PBEsol run on BaCaCoNaN in Imma finished: density of states within about 0.4 eV of the Fermi energy = 0.565 states/eV per atom, shear modulus (VRH average) = 27.22 GPa, Hill-averaged Young's modulus = 69.20 GPa, largest normal-mode wavenumber at the simulation cell's Brillouin-zone center = 744.6 1/cm, Poisson's ratio ν_H in the Hill approximation = 0.271, longitudinal sound speed in the polycrystalline material = 4.531 km s⁻¹
HSE06 run on Y3CBi in P63/mmc, (10-10) surface, 5.8 Å film (remark: doubtful: it includes the strain energy of another functional's geometry) finished: surface formation energy = 0.52 J/m2
PBEsol run on GeSi3C in No. 160, Al on the Si site (AlSi) (site 3 of 6), sublattice concentration 1/18 (remark: doubtful: it relaxed to a cell whose proportions differ from the given one's by over 8%) finished: energy of substitution = 1.11 eV
PET-OMat-S (machine-learned potential) run on intermetallic Ti5Mn4Cu in No. 123 finished: ΔH_f = -0.27 eV/atom
HSE06+D3(BJ) run on platinum tin tantalum selenide PtSnTa2Se8 in No. 156, neutral Ta monovacancy (VTa) (site 2 of 2), supercell size: 36 atoms, reference: pure elements (remark: doubtful: it includes the strain energy of another functional's geometry) finished: E_form = 3.62 eV
r2SCAN run on tungsten oxide WO3 in No. 60, Fe on the W site (FeW), sublattice concentration 1/8 finished: mean dopant-site bond length (CN = 6) = 1.857 angstrom, relative change in volume per atom = -4.476 %
TM run on niobium molybdenum arsenide NbMo3As6 in No. 8, neutral As monovacancy (VAs) (site 4 of 6), supercell size: 30 atoms, reference: pure elements (remark: doubtful: it includes the strain energy of another functional's geometry) finished: E_form = 3.39 eV
SCAN+rVV10 run on sodium molybdenum fluoride NaMoF6 in No. 225, (001) slab, 12.5-Å-thick slab (remark: doubtful: the run may have ended in a false, metastable or unconverged electronic or spin state) finished: workfunction = 6.10 eV